AgSbS2 [P2/c], (001) surface, 16.2 Å film | PBEsol | CBM depth below vacuum 4.45 eV
Sr2TiO3F2 [P4/nmm], (100)-oriented surface, thickness t = 7.5 Å | PBEsol | CBM depth below vacuum 2.42 eV
MgSn3O4, V_{Mg}^0 in a sheet, 32 atoms per supercell | SCAN+rVV10 (remark: doubtful) | CBM depth below vacuum 4.58 eV
CsAuTe, (001) film, about 14 Å thick, with Na for the outermost Cs | r²SCAN | CBM depth below vacuum 3.32 eV
LiSO3F [C2/m], two-dimensional crystal, 2-layer | HSE06 | CBM depth below vacuum 1.34 eV
SrAuAs [P-6m2], (11-20)-oriented surface, thickness t = 8.9 Å | PBEsol | CBM depth below vacuum 3.50 eV
SnI2O6F2 [P21], sheet, 2 layers | HISS (remark: doubtful) | CBM depth below vacuum 2.98 eV
Cs2PdH2 [Pnnm], (001)-oriented surface, thickness t = 8.1 Å | PBEsol | CBM depth below vacuum 1.38 eV
CoCl3, neutral Cl vacancy in a sheet, 32-atom cell | PBEsol (remark: doubtful) | CBM depth below vacuum 5.84 eV
Pb2CdSeTe2 [P3m1], (11-20) surface, 6.6 Å film | PBEsol | CBM depth below vacuum 4.11 eV
TeAsI [P2_1/m], two-dimensional crystal, 4-layer | rVV10 | CBM depth below vacuum 4.64 eV
Hg2ZnTe3 [P3m1], (11-20)-oriented surface, thickness t = 4.5 Å | PBEsol | CBM depth below vacuum 3.57 eV